DFT results

At the PBEsol ΔSCF on r²SCAN geometries level, Ga on Zn's site next to interstitial O in InGaZnO4 [P2/m] (Ga and Zn ordered in rows, charge -1, on the O site with 2 Ga at 1.89 to 1.90 Å and 2 Zn at 1.99 to 2.34 Å, atom: O with 2 Ga at 1.79 to 1.82 Å and 1 Zn at 1.99 Å, part of the defect) (remark: such values missed their lab check) shows an O 1s binding energy minus its site-averaged value in the defect-free lattice of -1.65 eV.